compound & space group & theory & density of states within about 0.2 eV of the Fermi level [states/eV per atom] \\
\hline
HfZrNi6 & P-6m2 & PBE & 0.268 \\